| crystal | case | functional | remark | ⁶⁷Zn C_Q [MHz] |
|---|---|---|---|---|
| low-density a-InGaZnO4 model with ρ = 5.24 g·cm⁻³ | Zn atom (bonded to 4 O; 2.19 Å from the defect) at an O vacancy holding two H (charge +2; as one H on metal and a hydroxyl; the missing O was bonded to 2 In and 2 Zn; nearest metals In at 2.0 Å, In at 2.2 Å, Zn at 2.2 Å, Zn at 2.3 Å and Ga at 3.4 Å) | LAK on r2SCAN geometries | such values missed their lab check; a learned potential made the glass | 35.7 |